a freestanding MoS<sub>2</sub> monolayer with adsorbed NH (coverage 0.72 per nm², intact) was studied in HSE06-D3//r2SCAN+rVV10 (remark: not checked against measurements), where its adsorption energy (negative if bound) equals -1.78 eV. wurtzite Al<sub>0.83</sub>Sc<sub>0.17</sub>N doped with 16.7% La on the cation sites (stress-free, one quasi-random Al32Sc8La8N48 cell) was studied in r2SCAN+rVV10 (remark: not checked against measurements), where its lattice constant a equals 3.328 Å and its lattice constant c equals 5.198 Å. The reaction Hf(NMe2)4 → HfC8H24N4(H)* (in which the surface's O-H bond parts, with what it took from the surface in brackets; Hf(NMe2)4 = tetrakis(dimethylamido)hafnium) at a full inhibitor layer of methanethiol (bound by MeSH + OH* → CH3S* + H2O; 3.3 per nm²) on non-crystalline HfO<sub>2</sub> with 6.7 surface OH groups per square nanometer (1.19 nm² cell) was studied in optB88-vdW//r2SCAN+rVV10 (remark: not checked against measurements; one patch of a glass that a learned potential made), where its reaction energy (from the separated reactants to the adsorbed products) equals -1.87 eV. Within DFT (r2SCAN), an ordered alloy with N on 1 of 16 C sites in C in Fd-3m (neutral C15N cell of symmetry R3m) is found to have a mean lattice constant a (of the host's cell) of 3.580 Å, a mean cell angle α (of the host's cell) of 88.74 degrees, a mean cell angle β (of the host's cell) of 91.26 degrees, a mean cell angle γ (of the host's cell) of 91.26 degrees, a magnetic moment of N of 0.20 μB and a volume change per N atom (from the pure host) of 1.6 Å³. CHOH* → CH* + OH* on Si-terminated C54-TiSi<sub>2</sub>(111) was studied in harmonic transition-state theory on r2SCAN+rVV10//rev-vdW-DF2 (remark: the same calculation in rev-vdW-DF2 missed its lab check on barriers), where its log10 of the forward rate constant in s⁻¹ (200 °C) equals 8.9, its log10 of the forward rate constant in s⁻¹ (300 °C) equals 9.7, its log10 of the forward rate constant in s⁻¹ (400 °C) equals 10.2 and its log10 of the backward rate constant in s⁻¹ (300 °C, per site at unit coverages) equals -5.8. Within ωB97M-V without VV10//ωB97X-D3(BJ), gaseous Si(tBu)Cl3 (name: (tert-butyl)trichlorosilane) (remark: not checked against measurements) is found to have a mean static electronic polarizability of 16.8 Å³. Within HSE06 on r2SCAN geometries, an O atom (bonded to 2 Ga and 1 Zn; 3.11 Å from the defect) at an O vacancy (charge 0; the missing O was bonded to 2 Ga and 1 Zn; nearest metals Zn at 1.6 Å, Ga at 1.8 Å, Ga at 1.8 Å, Zn at 3.2 Å and In at 3.4 Å) in melt-quenched amorphous InGaZnO<sub>4</sub> (quench rate 270 K/ps) (remark: such values missed their lab check; a learned potential made the glass) is found to have a quadrupole coupling C_Q of ¹⁷O of 4.90 MHz. Within DFT (PBEsol), rock-salt MgO ((001) film at +2% biaxial strain, space group I4/mmm, pseudocubic axes a ≤ b) (remark: the same calculation in r2SCAN+rVV10 missed its lab check; r2SCAN+rVV10 missed a lab check of how strain shifts anatase's soft mode) is found to have a soft-mode frequency along a of 328 cm-1, a soft-mode frequency along b of 328 cm-1, a soft-mode frequency along c of 436 cm-1, a soft-mode share of the ionic permittivity along a of 1, a soft-mode share of the ionic permittivity along b of 1 and a soft-mode share of the ionic permittivity along c of 1.